Computed values

CaS<sub>14</sub>Si<sub>2</sub>Y<sub>6</sub> (space group P3) by HSE => computed smallest direct gap 3.21 eV
Cu<sub>2</sub>PdTi<sub>2</sub> (space group P4/nmm) by a learned potential, quasi-harmonic to first order, on a structure that the potential relaxed and DFT didn't => α<sub>c</sub> (300 K, MLIP) 11.0 ×10⁻⁶ K⁻¹
beta-B<sub>4</sub>O<sub>7</sub>Zn by a learned potential, at 300 K with vibrations, on a structure that the potential relaxed and DFT didn't => vibrationally corrected equilibrium volume at 300 K (machine learning interatomic potential) 7.55 Å3/atom
AgFe<sub>2</sub>InTe<sub>4</sub> (space group I-42m), (111) slab by r2SCAN+rVV10 => surface energy γ 0.45 J/m²
Bi<sub>3</sub>Pt<sub>2</sub> (space group P6<sub>3</sub>/mmc), (21-30) slab by r²SCAN (remark: perhaps lowered by a distortion) => surface energy γ 0.53 J/m²
LaSrTe<sub>2</sub> (space group R-3m) by r²SCAN => shear modulus of elasticity 25 GPa, tensile modulus 63 GPa
Co<sub>3</sub>Pt (space group Pm-3m), double counting: fixed, bands: pbesol, kelvin: 600 by PBEsol+DMFT at 600 K with a fixed double counting, paramagnetic => DMFT-calculated electronic gap of the paramagnet 0.0 eV, m*/m<sub>band</sub> (DMFT) 2.53, DMFT electronic specific heat coefficient per formula unit 71.0 mJ/(mol K²), largest screened local moment along one axis from paramagnetic DMFT 1.02 μB, largest equal-time local moment ⟨m_z²⟩^(1/2) from dynamical mean-field theory (DMFT) 1.71 μB
O<sub>12</sub>SnV<sub>6</sub> (space group R-3) by a test of r2SCAN+U's magnetic order (no splitting calculated) (remark: not an altermagnet) => HSE06 mean altermagnetic band splitting 0.000 eV
CoMn<sub>6</sub>Ru (space group Cmmm) by r²SCAN => ΔH<sub>f</sub> -0.14 eV atom⁻¹
CaIrO3 (space group Cmcm), (130) surface by r²SCAN => electron work function 3.74 eV
KNa2Mg2H7 (space group I4/mmm) by r2SCAN+rVV10 => shear modulus of elasticity 29 GPa, tensile modulus 67 GPa
Rb2P2S6 (space group Immm) by HSE => computed smallest direct gap 2.76 eV, computed E<sub>g</sub> (with SOC) 2.74 eV